DFT results

- ordered Al0.25Ga0.75N (P-43m): MS0 V/N 11.1 A^3/atom